Simulation summary

compound, space group, observed, functional, remark, result
GaAlO3, R32, -, Boltzmann equation in r²SCAN, -, "lattice thermal conductivity anisotropy ratio κ_max/κ_min at 300 K (BTE, r2SCAN) 1.10; lattice thermal conductivity along the least conductive direction at 300 K (BTE, r2SCAN) 14.28 W m-1 K-1; average frequency-normalised phonon broadening at 300 K at the r2SCAN level 1.3 %; BTE-calculated mean phonon thermal conductivity κ_ph at 300 K using the r²SCAN functional 14.76 W m-1 K-1"
InAsSe, Pnma, -, Boltzmann equation in r²SCAN+rVV10, -, "lattice thermal conductivity anisotropy ratio κ_max/κ_min at 300 K (BTE, r2SCAN) 11.78; lattice thermal conductivity along the least conductive direction at 300 K (BTE, r2SCAN) 0.93 W m-1 K-1; mode-averaged phonon linewidth normalized by frequency at 300 K in r2SCAN with van der Waals corrections 1.4 %; BTE-calculated mean phonon thermal conductivity κ_ph at 300 K using the r²SCAN functional 5.35 W m-1 K-1"
ordered Ga0.125Al0.875P, F-43m, -, Boltzmann equation in r²SCAN+rVV10, -, "lattice thermal conductivity anisotropy ratio κ_max/κ_min at 300 K (BTE, r2SCAN) 1.00; lattice thermal conductivity along the least conductive direction at 300 K (BTE, r2SCAN) 56.56 W m-1 K-1; mean phonon Γ/ω at 300 K (r2SCAN BTE) 0.34 %; isotropically averaged lattice contribution to the thermal conductivity at 300 K (vdW-corrected r2SCAN) 56.6 W m-1 K-1"
BeZn3S4, R3m, -, Boltzmann equation in r²SCAN+rVV10, -, "lattice thermal conductivity anisotropy ratio κ_max/κ_min at 300 K (BTE, r2SCAN) 1.18; lattice thermal conductivity along the least conductive direction at 300 K (BTE, r2SCAN) 18.02 W m-1 K-1; mode-averaged phonon linewidth normalized by frequency at 300 K in r2SCAN with van der Waals corrections 1.0 %; BTE-calculated mean phonon thermal conductivity κ_ph at 300 K using the r²SCAN functional 20.17 W m-1 K-1"
Zn2CdTe3, Cc, -, Boltzmann equation in r²SCAN+rVV10, -, "lattice thermal conductivity anisotropy ratio κ_max/κ_min at 300 K (BTE, r2SCAN) 1.14; lattice thermal conductivity along the least conductive direction at 300 K (BTE, r2SCAN) 5.47 W m-1 K-1; mode-averaged phonon linewidth normalized by frequency at 300 K in r2SCAN with van der Waals corrections 1.3 %; BTE-calculated mean phonon thermal conductivity κ_ph at 300 K using the r²SCAN functional 5.88 W m-1 K-1"
FeCd2SbO6, R3, -, Boltzmann equation in r²SCAN, without scattering by spins, "lattice thermal conductivity anisotropy ratio κ_max/κ_min at 300 K (BTE, r2SCAN) 1.15; smallest principal value of the lattice thermal conductivity tensor at 300 K calculated with the r²SCAN functional 5.35 W m-1 K-1; BTE-calculated mean phonon thermal conductivity κ_ph at 300 K using the r²SCAN functional 5.90 W m-1 K-1"
rock-salt CaO, Fm-3m, "thermal conductivity = 13.9 W/(m K) (ceramic, pore-free)", Boltzmann equation in r²SCAN, -, "lattice thermal conductivity anisotropy ratio κ_max/κ_min at 300 K (BTE, r2SCAN) 1.00; lattice thermal conductivity along the least conductive direction at 300 K (BTE, r2SCAN) 28.28 W m-1 K-1; average frequency-normalised phonon broadening at 300 K at the r2SCAN level 1.5 %; BTE-calculated mean phonon thermal conductivity κ_ph at 300 K using the r²SCAN functional 28.28 W m-1 K-1"
BaInGeF, P4/nmm, -, Boltzmann equation in r²SCAN, "without scattering by electrons; metallic, and in good metals electrons carry most of the heat; the lattice part leaves out scattering by electrons, so may be too high", "lattice thermal conductivity anisotropy ratio κ_max/κ_min at 300 K (BTE, r2SCAN) 2.04; lattice thermal conductivity along the least conductive direction at 300 K (BTE, r2SCAN) 1.70 W m-1 K-1; BTE-calculated mean phonon thermal conductivity κ_ph at 300 K using the r²SCAN functional 2.87 W m-1 K-1; average lattice thermal conductivity at 300 K for a grain size of 20 nm (r2SCAN) 1.36 W m-1 K-1"
TlCu2Se3, Cc, -, Boltzmann equation in r²SCAN, "without scattering by electrons; metallic, and in good metals electrons carry most of the heat; the lattice part leaves out scattering by electrons, so may be too high", "lattice thermal conductivity anisotropy ratio κ_max/κ_min at 300 K (BTE, r2SCAN) 1.12; lattice thermal conductivity along the least conductive direction at 300 K (BTE, r2SCAN) 3.94 W m-1 K-1; BTE-calculated mean phonon thermal conductivity κ_ph at 300 K using the r²SCAN functional 4.25 W m-1 K-1; average lattice thermal conductivity at 300 K for a grain size of 20 nm (r2SCAN) 1.06 W m-1 K-1"
ZnCdMg14O16, P4/mmm, -, Boltzmann equation in r²SCAN, -, "lattice thermal conductivity anisotropy ratio κ_max/κ_min at 300 K (BTE, r2SCAN) 1.02; lattice thermal conductivity along the least conductive direction at 300 K (BTE, r2SCAN) 15.60 W m-1 K-1; mean phonon Γ/ω at 300 K (r2SCAN BTE) 1.29 %; BTE-calculated mean phonon thermal conductivity κ_ph at 300 K using the r²SCAN functional 15.72 W m-1 K-1"
SnY2Te, P4/mmm, -, Boltzmann equation in r²SCAN+rVV10, "without scattering by electrons; metallic, and in good metals electrons carry most of the heat; the lattice part leaves out scattering by electrons, so may be too high", "lattice thermal conductivity anisotropy ratio κ_max/κ_min at 300 K (BTE, r2SCAN) 1.06; lattice thermal conductivity along the least conductive direction at 300 K (BTE, r2SCAN) 26.78 W m-1 K-1; BTE-calculated mean phonon thermal conductivity κ_ph at 300 K using the r²SCAN functional 27.36 W m-1 K-1"
Zn2MgTe3, Cc, -, Boltzmann equation in r²SCAN+rVV10, -, "lattice thermal conductivity anisotropy ratio κ_max/κ_min at 300 K (BTE, r2SCAN) 1.12; κ_lat along the lowest-conductivity axis (T = 300 K, r2SCAN+rVV10) 11.03 W m-1 K-1; mean phonon Γ/ω at 300 K (r2SCAN BTE) 1.03 %; BTE-calculated mean phonon thermal conductivity κ_ph at 300 K using the r²SCAN functional 11.58 W m-1 K-1"
distorted infinite-layer FeCaO2, -, -, Boltzmann equation in r²SCAN, without scattering by spins, "lattice thermal conductivity anisotropy ratio κ_max/κ_min at 300 K (BTE, r2SCAN) 1.64; lattice thermal conductivity along the least conductive direction at 300 K (BTE, r2SCAN) 4.88 W m-1 K-1; Tr(κ_L)/3 (r2SCAN, T = 300 K) 6.98 W m-1 K-1"
InPd2O4, I4_1/a, -, Boltzmann equation in r²SCAN, "without scattering by electrons; metallic, and in good metals electrons carry most of the heat; the lattice part leaves out scattering by electrons, so may be too high", "lattice thermal conductivity anisotropy ratio κ_max/κ_min at 300 K (BTE, r2SCAN) 1.47; smallest principal value of the lattice thermal conductivity tensor at 300 K calculated with the r²SCAN functional 4.82 W m-1 K-1; BTE-calculated mean phonon thermal conductivity κ_ph at 300 K using the r²SCAN functional 6.32 W m-1 K-1"
CuGaGeTe4, I-4, -, Boltzmann equation in r²SCAN+rVV10, -, "lattice thermal conductivity anisotropy ratio κ_max/κ_min at 300 K (BTE, r2SCAN) 1.11; lattice thermal conductivity along the least conductive direction at 300 K (BTE, r2SCAN) 4.63 W m-1 K-1; mode-averaged phonon linewidth normalized by frequency at 300 K in r2SCAN with van der Waals corrections 1.2 %; BTE-calculated mean phonon thermal conductivity κ_ph at 300 K using the r²SCAN functional 4.96 W m-1 K-1"
HfVO4, C2/m, -, Boltzmann equation in r²SCAN, without scattering by spins, "lattice thermal conductivity anisotropy ratio κ_max/κ_min at 300 K (BTE, r2SCAN) 1.74; lattice thermal conductivity along the least conductive direction at 300 K (BTE, r2SCAN) 4.88 W m-1 K-1; Tr(κ_L)/3 (r2SCAN, T = 300 K) 6.64 W m-1 K-1"